First-principles data

* wurtzite GaN [P63mc], Ge on Ga's site next to a vacancy of Ga, charge -2, atom: N with 1 Ge at 1.79 Å and 2 Ga at 1.88 Å, 1.8 Å from the defect: HSE06 ΔSCF on r²SCAN geometries (remark: such values missed their lab check) N 1s core-level shift relative to the perfect crystal -1.45 eV